## PdAuCuIn (No. 47)
PBEsol results
density of states within about 0.2 eV of the Fermi energy: 0.363 states/eV per atom
⟨vF⟩: 7.639 10⁵ m/s
modulus of rigidity (Hill average): 41.80 GPa
E_Hill: 115.0 GPa
direction-averaged Drude plasma frequency: 7.021 eV
orientationally averaged ρλ figure of merit: 9.983 10⁻¹⁶ Ω m²